DFT results

crystal, symmetry, case, theory, remark, defect formation energy [eV]
rhombohedral ordered Ga0.5Al1.5O3, #146, "neutral Ga on the Al site (GaAl) (site 2 of 3), pure-element reservoirs, 40-atom supercell", MACE-MPA-0+D3(BJ) (machine-learned potential), -, 3.06
orthorhombic Cd3SSeTe, #44, "neutral S on the Se site (SSe), pure-element reservoirs, 30-atom supercell", DFT-PBE, -, 0.03
rhombohedral ScNbC2, #166, "neutral Nb vacancy (VNb), pure-element reservoirs, 28-atom supercell", DFT-r2SCAN, -, 9.60
trigonal ordered In0.5Al0.5Sb, #156, "neutral Al on the In site (AlIn) (site 1 of 3), pure-element reservoirs, 36-atom supercell", MACE-MPA-0 (machine-learned potential), -, -0.18
3C-carborundum, -, "neutral Si vacancy (VSi), 32-atom supercell, Si-rich conditions", SevenNet-0 (machine-learned potential), -, 7.82
monoclinic Si3CGe2, #8, "neutral Si vacancy (VSi) (next to 2 C), pure-element reservoirs, 30-atom supercell", DFT-PBEsol, -, 1.97
tetragonal NbP (niobium monophosphide), #109, "neutral P vacancy (VP), (001) biaxial strain ε = +1%, 36-atom cell, P-rich limit", DFT-PBEsol, doubtful, 4.44
trigonal Y2Sc3AlN6, #156, "neutral Y vacancy (VY) (site 2 of 2), pure-element reservoirs, 36-atom supercell", DFT (LDA), -, 8.83
β-beryllium monoxide, -, "neutral Be vacancy (VBe), 32-atom supercell, Be-rich conditions", PBEsol+D3(BJ), doubtful: it includes the strain energy of another functional's geometry, 9.16
CuAu-type In0.5Ga0.5As, -, "neutral As vacancy (VAs), pure-element reservoirs, 32-atom supercell", revPBE, doubtful: it includes the strain energy of another functional's geometry, 2.05
rhombohedral elemental antimony, -, "neutral O interstitial (O_{i}), pure-element reservoirs, 32-atom supercell", MACE-MPA-0 (machine-learned potential), doubtful: it relaxed to a cell whose proportions differ from the given one's by over 8%, -0.96
orthorhombic In2GaAlP4, #25, "neutral P vacancy (VP) (next to 2 Ga and 2 In), pure-element reservoirs, 32-atom supercell", DFT-PBEsol, -, 2.78
tetragonal Ba2ZrHfO6, #123, "neutral Zr on the Ba site (ZrBa), pure-element reservoirs, 30-atom supercell", MACE-MPA-0+D3(BJ) (machine-learned potential), -, 2.86
RuCo5Al6, P4/mmm, "neutral Al-on-Co antisite (site 2 of 3), 24-atom cell, from the pure elements", r2SCAN+rVV10, doubtful: it includes the strain energy of another functional's geometry, 0.84
tetragonal CoCu2Al3, #123, "neutral Al vacancy (VAl) (next to 6 Al and 8 Cu), pure-element reservoirs, 24-atom supercell", DFT-PBEsol, -, 1.00
trigonal Li2AuP, #164, "neutral Au vacancy (VAu), biaxially strained by +1.2% in the (0001) plane (ordered-cell indices), supercell of 72 atoms, chemical potentials of the pure elements", PBE+D3(BJ), doubtful: it includes the strain energy of another functional's geometry, 0.93
orthorhombic Sb2Te3 (diantimony tritelluride), #62, "neutral Te vacancy (VTe) (site 3 of 3), 40-atom supercell, Te-rich conditions", PBEsol+D3(BJ), doubtful: it includes the strain energy of another functional's geometry, 1.71
GaTe (gallium monotelluride), -, "neutral Ga on the Te site (GaTe) in a sheet, 36-atom supercell, Ga-rich conditions", PET-OMat-S (machine-learned potential), -, 1.19
zinc-blende InP, F-43m, "neutral In-on-P antisite, 32-atom cell, In-rich", DFT (LDA), doubtful: it includes the strain energy of another functional's geometry, 1.89
LiZnN, F-43m, "neutral N interstitial, 48-atom cell, from the pure elements", revTPSS, doubtful: it includes the strain energy of another functional's geometry, 3.06
trigonal NbWSSe3, #156, "neutral Se on the S site (SeS), pure-element reservoirs, 24-atom supercell", r2SCAN+D3(BJ), -, 0.42
rhombohedral TiZrCN, #160, "neutral N on the C site (NC), pure-element reservoirs, 28-atom supercell", DFT-PBEsol, -, -2.12
monoclinic ordered Ga0.4Al0.6Sb, #8, "neutral Ga on the Al site (GaAl) (site 1 of 3), pure-element reservoirs, 30-atom supercell", PET-OMAD-S+D3(BJ) (machine-learned potential), -, -0.06
orthorhombic CdB4Sn, #47, "neutral Sn on the Cd site (SnCd), pure-element reservoirs, 24-atom supercell", DFT-PBEsol, -, 0.18
orthorhombic ordered W0.5Mo0.5N, #25, "neutral Mo vacancy (VMo) (site 1 of 2), pure-element reservoirs, 32-atom supercell", DFT-PBEsol, -, -0.50
La5YO9, Cm, "neutral O vacancy (site 4 of 9), 45-atom cell, from the pure elements", DFT-PBE, doubtful: it includes the strain energy of another functional's geometry, 6.43
In2GaAlN4, I-4, "neutral Ga-on-In antisite (site 1 of 2), 32-atom cell, from the pure elements", DFT-PBEsol, -, -0.88
tetragonal TaNb2C3, #139, "neutral C vacancy (VC) (next to 2 Nb and 4 Ta), pure-element reservoirs, 30-atom supercell", DFT-PBE, -, 0.51
wurtzite zinc monosulfide, -, "neutral S vacancy (VS), 36-atom supercell, Zn-rich conditions", DFT-PBE, doubtful: it includes the strain energy of another functional's geometry, 1.53
orthorhombic TiPdSi2, #26, "neutral Si vacancy (VSi) (next to 3 Pd, 2 Si and 4 Ti), pure-element reservoirs, 32-atom supercell", MACE-MPA-0 (machine-learned potential), -, 0.59
trigonal ordered InP0.5Sb0.5, #156, "neutral P on the In site (PIn) (next to 1 P and 3 Sb), pure-element reservoirs, 36-atom supercell", DFT-r2SCAN, -, 1.91
monoclinic W2Mo2SeTe7, #6, "neutral Te vacancy (VTe) (site 6 of 7), pure-element reservoirs, 24-atom supercell", PET-OMat-S (machine-learned potential), doubtful: it includes the strain energy of another functional's geometry, 1.63